Calculations on trigonal CdI (No. 164) with r2SCAN+rVV10 yield a density of states effective mass for electrons of 0.23 mₑ, an effective conduction band density of states (300 K) of 2.7e+18 cm⁻³, a CB1–CB2 separation of 1.87 eV, a valence-band hole effective mass of 0.71 mₑ, a m*_DOS,h of 2.4 mₑ and a hole effective density of states (Nv) at 300 K of 9.5e+19 cm⁻³.